| Compound | Space group | System | Theory | Volume [Å3/atom] |
|---|---|---|---|---|
| MgCd2ZnO4 | Amm2 | - | r2SCAN | 13.9 |
| SnGeO₄ | I4̄m2 | at 5 GPa | PET-OMAD-S (machine-learned potential) | 11.8 |
| Zn₂Au₈ScHf | P1̄ | at 4.5 GPa | optPBE-vdW | 17.5 |
| GaAl2BN4 | P3m1 | - | TPSS | 9.7 |